Computed values

r2SCAN+rVV10 run on bare TaN(100) (cubic, distorted), reaction MoO2Cl2 → MoO2Cl* + Cl* at a full inhibitor layer of bis(dimethylamino)dimethylsilane (bound by SiMe2(NMe2)2 → SiC4H12N* + C2H6N*; 1.3 per nm²), in-plane cell area 1.54 nm² (remark: not checked against measurements; its electronic state is in doubt; the ideal slab's distortion is peculiar to this cell) finished: reaction energy (from the separated reactants to the adsorbed products) = -6.61 eV
optB88-vdW//r2SCAN+rVV10 run on Si(100)-(2×1), with one OH and one H on each dimer, and every OH on the same side of the row, reaction O-[C3H9Si]* + MoO2Cl2 → O-MoOCl2(O[C3H9Si])* at a full inhibitor layer of (dimethylamino)trimethylsilane (bound by SiMe3(NMe2) + H* → SiC3H9* + C2H7N; 3.4 per nm²), 1.18 nm² cell (remark: not checked against measurements; an electron may have moved between the precursor and the surface) finished: transition-state energy (relative to the separated reactants) = 1.92 eV, activation barrier (from the adsorbed state) = 2.36 eV
ωB97M-V//r2SCAN+rVV10 run on amorphous HfO2 with 6.7 OH per nm², reaction O-[C3H9Si]* + InMe3 → O-InMe2* + [C3H9Si]Me (InMe3 = trimethylindium) at a full inhibitor layer of (dimethylamino)trimethylsilane (bound by SiMe3(NMe2) + H* → SiC3H9* + C2H7N; 2.5 per nm²), less one molecule per cell,, 1.19 nm² cell (remark: not checked against measurements; one patch of a glass that a learned potential made) finished: transition-state energy (relative to the separated reactants) = 1.22 eV, activation barrier (from the adsorbed state) = 2.54 eV, reaction energy (from the separated reactants to the adsorbed products) = -0.22 eV, reaction energy (from the separated reactants to the separated products) = 0.30 eV
optB88-vdW//r2SCAN+rVV10 run on model native oxide of Mo: a-MoO3, 4.1 OH nm⁻², reaction Mo(MeCp)(CO)2(NO) → Mo(CO)2(NO)* + MeCp* (Mo(MeCp)(CO)2(NO) = dicarbonyl(methylcyclopentadienyl)(nitrosyl)molybdenum), in-plane cell area 1.46 nm² (remark: r2SCAN+rVV10 missed its lab check on barriers; a lower path may exist; a structure isn't fully relaxed; one patch of a glass that a learned potential made; the saddle may be that of another motion) finished: activation barrier (from the adsorbed state) = 2.22 eV, transition-state energy (relative to the separated reactants) = 0.94 eV
transition-state theory on optB88-vdW//r2SCAN+rVV10 run on W (110), bare, reaction [C6H5N]H* + Mo(NMe2)4 → [C6H5N]Mo(NMe2)3* + HNMe2 (Mo(NMe2)4 = tetrakis(dimethylamido)molybdenum) at a full inhibitor layer of aniline (bound by aniline → C6H6N* + ½ H2; 2.7 per nm²), 1.48 nm² periodic slab, gas held at 10 Pa (remark: not checked against measurements; with estimated vibrations) finished: log10 of the rate constant of the reaction from the adsorbed state in s⁻¹ (250 °C) = -4.2
transition-state theory on optB88-vdW//r2SCAN+rVV10 run on Mo (110), bare, reaction C3H9Si* → CH3* + C2H6Si* at a full inhibitor layer of (diethylamino)trimethylsilane (bound by SiMe3(NEt2) → C4H10N* + SiC3H9*; 1.3 per nm²), in-plane cell area 1.54 nm² (remark: r2SCAN+rVV10 missed its lab check on layers' densities and losses; the products may lie far above their lowest places; with estimated vibrations) finished: log10 of the reverse rate constant in s⁻¹ (250 °C) = 9.1
ωB97M-V//r2SCAN+rVV10 run on OH-terminated amorphous Al2O3 (7.2 OH nm⁻²), diethylzinc adsorbed on a full inhibitor layer of aniline (bound by aniline + OH* → C6H6N* + H2O; 4.5 per nm²), less one molecule per cell,, in-plane cell area 1.11 nm² (remark: not checked against measurements; crowded by its periodic images; one patch of a glass that a learned potential made; the slab has a lower form) finished: molecular adsorption energy (negative if bound) = -0.67 eV
transition-state theory on r2SCAN+rVV10 run on β-Si3N4(0001) with 6.0 OH and 6.0 NH per nm², carrying the product of O-H* + Mo(MeCp)(CO)2(NO) → O-Mo(CO)2(NO)* + MeCpH, reaction Mo(CO)2(NO)* + H2 → MoH(CO)2(NO)* + H* (with that H on an atom that held the fragment), 1.50 nm² periodic slab, gas held at 10 Pa (remark: not checked against measurements; the precursor's own reaction is doubtful; the product can fall back, so it assumes a further step that takes 1 s; the slab has a lower form; with estimated vibrations) finished: log10 of the net rate per site in s⁻¹, ignoring competing reactions (150 °C) = -19.8, log10 of the net rate per site in s⁻¹, ignoring competing reactions (250 °C) = -17.9, log10 of the net rate per site in s⁻¹, ignoring competing reactions (350 °C) = -16.7, log10 of the net rate per site in s⁻¹, ignoring competing reactions (450 °C) = -15.8
RPBE//r2SCAN+rVV10 run on bare Cu(110), reaction C4H9S* → C4H8 + SH* at a full inhibitor layer of butanethiol (bound by BuSH → C4H9S* + ½ H2; 5.6 per nm²), 1.08 nm² cell (remark: r2SCAN+rVV10 missed its lab check on layers' densities and losses; other bonds change too) finished: activation barrier = 1.64 eV
transition-state theory on rev-vdW-DF2//r2SCAN+rVV10 run on bare TiN(100), reaction MoO2Cl2 → MoO2Cl* + Cl* at a full inhibitor layer of 1,2-ethanedithiol (bound by ethanedithiol → C2H5S2* + ½ H2; 3.4 per nm²), less one molecule per cell,, 1.78 nm² cell, gas at 10 Pa (remark: not checked against measurements; an unconfirmed saddle; the reference layer relaxed to a lower form; with estimated vibrations) finished: Arrhenius activation energy of the reaction from the adsorbed state (400 °C) = 0.78 eV, log10 of the rate constant of the reaction from the adsorbed state in s⁻¹ (400 °C) = 7.4, log10 of the forward rate per site in s⁻¹, ignoring the reverse reaction (400 °C) = 4.2
transition-state theory on optB88-vdW//r2SCAN+rVV10 run on Ru (0001), bare, tris(acetylacetonato)ruthenium adsorbed on a full inhibitor layer of butanethiol (bound by BuSH → C4H9S* + ½ H2; 5.7 per nm²), 1.57 nm² periodic slab, gas held at 10 Pa (remark: not checked against measurements; with estimated vibrations) finished: log10 of the equilibrium fractional coverage by the intact molecule, ignoring reactions (250 °C) = -6.6
transition-state theory on rev-vdW-DF2//r2SCAN+rVV10 run on Co (0001), bare, reaction CoCp(CO)2 → Co(CO)2* + C5H5* (CoCp(CO)2 = dicarbonyl(cyclopentadienyl)cobalt) at a full inhibitor layer of (dimethylamino)trimethylsilane (bound by SiMe3(NMe2) → SiC5H14N* + ½ H2; 2.0 per nm²), less one molecule per cell,, 1.47 nm² periodic slab, gas held at 10 Pa (remark: not checked against measurements; from a constrained structure, not a true saddle; other bonds change too; the product can fall back, so it assumes a further step that takes 1 s; with estimated vibrations) finished: log10 of the net rate per site in s⁻¹, ignoring competing reactions (150 °C) = -2.2, log10 of the net rate per site in s⁻¹, ignoring competing reactions (250 °C) = -1.7, log10 of the net rate per site in s⁻¹, ignoring competing reactions (350 °C) = -1.3